Task: estimate the r2SCAN+rVV10 result for an S atom (bonded to Ti of the surface) of adsorbed atomic S on clean TiN(100) slab (coverage 0.86 per nm²) (remark: a bond of the surface opens).
Answer: S–Ti bond length to the surface 2.14 Å and vertical position with respect to the top non-H surface atom prior to adsorption 2.5 Å